P substituting for Ni at the coincidence interface of Si-terminated NiSi2(111) with O-terminated α-quartz SiO2(0001), one solute atom per 0.88 nm², matched at 7:4 surface cells, rotated by 19.1°, SiO2 strained by 2.4% and 2.4%; RPBE (remark: not checked against measurements; an idealized interface, with no sites tried inside the SiO2; the partner has distorted; may depend strongly on the coverage; the solute relaxes over 1 Å off that site); segregation energy from a substitutional site in bulk NiSi2 (negative if bound) (most stable site): -1.91 eV